First-principles data

1T-PdSe2, -1.2% uniaxial strain along [0001] by DFT (LDA) -> DOS near E_F (about ±0.2 eV) 0.402 states/eV per atom, ⟨v_F⟩ 5.790 10⁵ m/s, strain energy per atom 0.554 meV/atom, uniaxial stress σ (positive in tension) -0.811 GPa
CuAu2Sn4 in C2/m by DFT-PBEsol -> DOS near E_F (about ±0.2 eV) 0.334 states/eV per atom
Co5IrMo2 in Amm2, #38 by revTPSS -> DOS near E_F (about ±0.2 eV) 0.695 states/eV per atom, degree of spin polarisation around E_F 7.62 %, maximum site-projected spin moment 0.857 Bohr magnetons
CuTiZr in P4/nmm, #129 by MS-PBEl -> DOS near E_F (about ±0.2 eV) 0.626 states/eV per atom
Pt4NiAl2Ge3 in Amm2 by HISS -> DOS near E_F (about ±0.2 eV) 0.261 states/eV per atom
SnGa3Zn4Sr2 in P-4m2, #115, +2.4% biaxial strain in the (110) plane, other dimensions held by DFT-PBEsol -> DOS near E_F (about ±0.2 eV) 0.359 states/eV per atom, strain energy per atom 9.268 meV/atom, half-trace of the in-plane stress tensor (compression negative) 2.926 GPa
Co2BaGe in P63/mmc, #194, at 3 GPa by TM -> DOS near E_F (about ±0.2 eV) 1.013 states/eV per atom, degree of spin polarisation around E_F -33.43 %, maximum site-projected spin moment 1.348 Bohr magnetons
P3Se4 in R-3m by r2SCAN+rVV10 -> DOS near E_F (about ±0.2 eV) 0.424 states/eV per atom
L12 PtFe3 in Pm-3m, #221, +1% biaxial strain in the (111) plane by OFR2 -> DOS near E_F (about ±0.2 eV) 1.002 states/eV per atom, ⟨v_F⟩ 3.128 10⁵ m/s, degree of spin polarisation around E_F -65.85 %, maximum site-projected spin moment 2.788 Bohr magnetons, strain energy per atom -0.204 meV/atom, half-trace of the in-plane stress tensor (compression negative) 0.559 GPa; vs experimental value: unstrained PtFe3 (ordered fcc, Pm-3m): ordered moment 2.7 μB (for Fe)
PdCd2Ba in Cmcm, #63 by DFT-HSE06 (remark: doubtful: the k-mesh, or the interpolation on it, may be too coarse) -> DOS near E_F (about ±0.2 eV) 0.456 states/eV per atom
In3Sc5 in Cmmm, #65 by DFT-PBEsol -> DOS near E_F (about ±0.2 eV) 1.339 states/eV per atom, energy difference ΔE with respect to the P4/mmm phase -1.10 meV/atom
Zr2HfO in C2, #5, at 9 GPa by DFT-PBEsol -> DOS near E_F (about ±0.2 eV) 0.605 states/eV per atom
RuTiZrHfN4 in P2/m, #10, +3% biaxial strain in the (001) plane by DFT-PBEsol -> DOS near E_F (about ±0.2 eV) 0.729 states/eV per atom, strain energy per atom 22.19 meV/atom, half-trace of the in-plane stress tensor (compression negative) 11.40 GPa
hematite (Fe2O3), at 2.5 GPa by optB88-vdW+SOC (remark: doubtful: the result may owe much to the strain of another method's geometry) -> DOS near E_F (about ±0.2 eV) 0.816 states/eV per atom, maximum site-projected spin moment 0.929 Bohr magnetons, magnitude of the largest atomic orbital magnetic moment 0.041 Bohr magnetons; vs experimental value: Fe2O3 (α, corundum, R-3c) at ambient pressure: ordered moment 5 μB (for Fe, approximate, neutron diffraction)
Al2PdPt3Y2 in P3m1, #156, -1.5% uniaxial strain along [0001], other dimensions held by DFT-HSE06 -> DOS near E_F (about ±0.2 eV) 0.445 states/eV per atom
InPd2 in C2/m, #12 by optB86b-vdW -> DOS near E_F (about ±0.2 eV) 0.298 states/eV per atom
Sn4FeSc2Ge2 in I4/mmm, #139 by DFT-HSE06 (remark: doubtful) -> DOS near E_F (about ±0.2 eV) 0.108 states/eV per atom
TiIr2B4 in Immm by DFT-PBEsol -> DOS near E_F (about ±0.2 eV) 0.317 states/eV per atom
InV2Hf in P4/mmm, #123 by DFT-r2SCAN (remark: not the ground state; doubtful) -> DOS near E_F (about ±0.2 eV) 1.321 states/eV per atom, ⟨v_F⟩ 2.078 10⁵ m/s, C11 148.8 GPa, C12 158.0 GPa, C13 119.1 GPa, C33 152.6 GPa
GaPtLaN in P4/nmm, #129, +1.2% uniaxial strain along [100] by MN12-L -> DOS near E_F (about ±0.2 eV) 0.293 states/eV per atom
VHf6Sb2 in P-62m, #189 by BLYP -> DOS near E_F (about ±0.2 eV) 0.802 states/eV per atom
Al2MoNbTi in P-1, #2 by DFT (LDA) -> DOS near E_F (about ±0.2 eV) 0.760 states/eV per atom
Pt2Ir3Mo in C2/m, #12 by DFT-HSE06 -> DOS near E_F (about ±0.2 eV) 0.638 states/eV per atom
In2AlAs3 in I4/mmm by rev-vdW-DF2 -> DOS near E_F (about ±0.2 eV) 0.512 states/eV per atom
TcKCl6 in R-3m, #166 by DFT-r2SCAN -> DOS near E_F (about ±0.2 eV) 1.374 states/eV per atom
Ga3PdPt2LaCa2 in Amm2, #38, at 9 GPa by DFT-HSE06 -> DOS near E_F (about ±0.2 eV) 0.426 states/eV per atom
Pd2Au3CoIn3 in P-62m, at 5 GPa by DFT-PBEsol -> DOS near E_F (about ±0.2 eV) 0.428 states/eV per atom, degree of spin polarisation around E_F -26.15 %, maximum site-projected spin moment 1.528 Bohr magnetons
RuSe4 in C2/m, #12 by TASK -> DOS near E_F (about ±0.2 eV) 0.241 states/eV per atom
Si in Pm-3m by DFT-r2SCAN -> DOS near E_F (about ±0.2 eV) 0.399 states/eV per atom, ⟨v_F⟩ 13.69 10⁵ m/s
ordered Zr0.5Ti0.5N in C2/m, #12, -1.5% uniaxial strain along [100] by DFT-r2SCAN -> DOS near E_F (about ±0.2 eV) 0.393 states/eV per atom, strain energy per atom 2.931 meV/atom, uniaxial stress σ (positive in tension) -5.618 GPa
VRuPdSi3 in Pmm2, on the lattice of VRuCoSi3 by r2SCAN+rVV10 -> DOS near E_F (about ±0.2 eV) 0.413 states/eV per atom
CuZr2AsP in P3m1, #156, at 5 GPa by AM05 -> DOS near E_F (about ±0.2 eV) 0.491 states/eV per atom